Computed values

Compound  Case  Method  Remark  Result
amorphous TiO2 film surface with an areal OH density of 4.1/nm²  reaction O-H* + MoO2Cl2 → O-MoO2Cl* + HCl at a full inhibitor layer of 3-hexyne (bound by hexyne + H* → C6H11*; 2.7 per nm²), in-plane cell area 1.46 nm², pressure of the gas 10 Pa  transition-state theory on HSE06-D3(BJ)//r2SCAN+rVV10  not checked against measurements; an unconfirmed saddle; one patch of a glass that a learned potential made; the separated products may be too high; with estimated vibrations  log10 of the net turnover frequency in s⁻¹ at 250 °C, neglecting competing reactions 4.0; log10 of the net turnover frequency in s⁻¹ at 400 °C, neglecting competing reactions 3.7; log10 of the net turnover frequency in s⁻¹ at 550 °C, neglecting competing reactions 3.4
reaction Co(acac)* → Co* + acac* on Co(0001)  acac: acetylacetonate  RPBE//rev-vdW-DF2  the saddle has no imaginary mode on a rigid slab  transition-state energy relative to the adsorbed reactant 0.63 eV